Calculated properties

* monoclinic Ac₂SnTe₄Se₃ [No. 11], wavelength: 633, thickness: 10: r2SCAN+rVV10 smallest principal plasma frequency ħω_p 0.05 eV, ratio of the second-largest to the largest principal plasma energy 0.99, reflectance R at λ = 633 nm 45 %, −ε_1/ε_2 at 633 nm 0.00, lightness L* 67, a* 5
* Cu2SeS [P-6m2]: r2SCAN meta-GGA smallest principal plasma frequency ħω_p 1.34 eV, fraction of incident solar radiation absorbed by a flat surface 61 %, −ε_1/ε_2 at 633 nm 0.00, reflectance R at λ = 633 nm 22 %, visible light transmittance of a film 10 nm thick 51 %
* rhombohedral Li₂C₆I [No. 160]: r2SCAN+rVV10 smallest principal plasma frequency ħω_p 0.29 eV, fraction of incident solar radiation absorbed by a flat surface 48 %, −ε_1/ε_2 at 633 nm 1.67, reflectance R at λ = 633 nm 63 %
* orthorhombic PdAsS [No. 31], wavelength: 517, thickness: 200: r2SCAN meta-GGA smallest principal plasma frequency ħω_p 3.67 eV, reflectance R at λ = 517 nm 47 %, −ε_1/ε_2 at 517 nm 0.00, lightness L* 72, a* -3, CIELAB b* -4